formula & system & method & remark & O K-edge σ_abs at peak 1 of 2 [Mb] & absolute height of the 2nd of 2 peaks in the oxygen K-edge absorption spectrum [Mb] \\
\hline
amorphous InGaZnO4 generated with a cooling rate of 3 K/ps & O atom (neighbours Ga at 1.90 Å (which has 4 O), Zn at 1.99 Å (4 O), Zn at 2.19 Å (5 O), In at 2.25 Å (6 O)), quenched sample no. 2, free of defects, convolved with a 1 eV broadening function, energies calibrated on the observed peak of ZnO & LAK with a full core hole on r2SCAN geometries & not checked against measurements; a learned potential made the glass & 1.06 & 1.04 \\